Simulation summary

Q: What does PET-MAD-S 1.6 (machine-learned potential) give for the (0001) β-silicon nitride surface (4.4 Å thick)?
A: The surface energy is 3.1 J/m2.
When Si3N4 (phase not stated) is measured, the mean surface energy is 1.8 J/m² (powder, clean, not oxidised).